Crystal	Case	Theory	Remark	Reverse activation barrier from the separately adsorbed products [eV]
the reaction SiH* → H* + Si* on Ru(0001) precovered with 11.8 F per nm²	1.02 nm² cell	rev-vdW-DF2	this method missed its lab check on clean surfaces' barriers; only an estimate, as no saddle converged	0.60
Si₂H₆* + I* → SiH₃SiH₂* + HI* on Mo₃Si(110) (Si termination, precovered with 5.9 I per nm²)	in-plane cell area 1.35 nm²	r²SCAN+rVV10//rev-vdW-DF2	the same calculation in rev-vdW-DF2 missed its lab check on clean surfaces' barriers; the barrier may be too high, as the path starts above the reactants' lowest state; the layer rearranges into a higher form than its reference, and a lower one may exist	1.35
surface reaction Si₂H₆_ad → SiH₃SiH₂_ad + H_ad on Si-terminated MoSi₂(112) (tetragonal phase) in the presence of 16.9 coadsorbed F per nm²	in-plane cell area 1.24 nm²	optB88-vdW//rev-vdW-DF2	the same calculation in rev-vdW-DF2 missed its lab check on clean surfaces' barriers; the surface itself rearranges; the layer rearranges into a higher form than its reference, and a lower one may exist; the layer has a lower arrangement that the search missed; may include a further rebuilding of the surface	0.73
dissociation of adsorbed CH₃CH₂I into adsorbed CH₂CH₂I and H on O-precovered Mo(110) (10.7 O atoms per nm²)	in-plane cell area 1.12 nm²	optB88-vdW//rev-vdW-DF2	the same calculation in rev-vdW-DF2 missed its lab check on clean surfaces' barriers; the layer rearranges into a higher form than its reference, and a lower one may exist; the layer rearranges into a lower form than its reference; the layer has a lower arrangement that the search missed; the barrier may be too high, as the path starts above the reactants' lowest state; further bonds break past the saddle	0.82